First-principles data

Formula, Symmetry, System, Method, Calculated min. direct gap [eV]
CsK2P, Fm-3m, on the lattice of RbK2P, HSE06 hybrid DFT, 2.208